Simulation summary

Task: estimate the PBE+D3(BJ) result for monoclinic ordered W$_{0.5}$Mo$_{0.5}$Se$_2$ [C2/m] (-3% uniaxial strain along [010]).
Answer: m$_h$* (harmonic average over directions) 0.987 m0, energy relative to the unstrained structure 11.37 meV/atom and uniaxial tensile stress (negative in compression) -6.276 GPa

Q: What does optB88-vdW give for monoclinic ordered MoSe$_{1.25}$Te$_{0.75}$ [Cm]?
A: The m$_h$* (harmonic average over directions) is 1.168 m0.

Task: estimate the RPBE result for rhombohedral KNbO3 [R3m] (+1% uniaxial strain along [11-20]) (remark: doubtful).
Answer: m$_h$* (harmonic average over directions) 1.681 m0

Task: estimate the GGA-PBEsol result for monoclinic ordered Ge$_{1.5}$Sn$_{1.5}$N$_4$ [Pm] (remark: doubtful).
Answer: m$_h$* (harmonic average over directions) 1.583 m0